Simulation summary

Compound  Space group  Case  Theory  Remark  Result
AsLiSeSr₂  P6₃/mmc, no. 194  -  r²SCAN+rVV10  -  mean atomic volume 26.3 Å³/atom
F₂Na  Pnnm, no. 58  -  HSE06  -  theoretical band gap 4.44 eV
O₁₂Pb₄TiZr  Cmmm, no. 65  -  r²SCAN+rVV10  -  mass per unit volume 8.16 g/cm³; decomposition energy ΔEd (compound minus competing phases) 54 meV per atom; cohesive energy per atom 5.02 eV per atom
CF₆O₂Te  P2/m, no. 10  (110) facet  r²SCAN+rVV10  -  surface energy γ 0.11 J/m²
BiLi₃Sr₂  R3̄m, no. 166  (112̄3) facet  r²SCAN+rVV10  -  surface energy γ 0.48 J/m²
dolomite-type B₂O₆SnSr  R3̄, no. 148  -  G0W0 from r²SCAN  -  theoretical G0W0 band gap 7.02 eV
Ir₃P₃Pt₅  Pmmm, no. 47  -  r2SCAN  -  shear modulus G 72 GPa; modulus of elasticity in tension 197 GPa
Mo₂N₆Pd₂V₅  P3m1, no. 156  (0001) facet  the study of adsorption in HSE06+D4 (starting from r²SCAN+rVV10's structures)  -  adsorption energy of hydrogen from HSE06 with the D4 dispersion correction -0.64 eV
Ti6Ru3ZnAl2  I4/mmm  -  r2SCAN  -  net magnetic moment μ 0.00 μB/atom
CsIrSi₁₁Th₄  P6̄m2, no. 187  -  r2SCAN  -  mean atomic volume 25.5 Å³/atom
Gd₈MnO₃₂Ta₇  C2, no. 5  -  r2SCAN  the magnetic order is undecided  net magnetic moment μ 0.04 μB/atom
AlCa₂GaO₅  Ima2, no. 46  -  r2SCAN  -  shallow-donor binding energy in the hydrogenic effective-mass approximation 60.84 meV; aB* of a hydrogen-like donor 9.8 Å; effective static dielectric constant seen by a point charge 12.1
In₃RhTe  Pnma, no. 62  -  PBEsol  -  net magnetic moment μ 0.00 μB/atom
NaScTe₂  R3̄m, no. 166  -  r²SCAN+rVV10  -  mass per unit volume 4.72 g/cm³; decomposition energy ΔEd (compound minus competing phases) -95 meV per atom; cohesive energy per atom 4.00 eV per atom
Ba122  I4/mmm, no. 139  (105) facet  r2SCAN  -  surface energy γ 0.75 J/m²
AgSn₃Te₄  Pm3̄m, no. 221  (210) facet  r2SCAN  -  surface energy γ 0.28 J/m²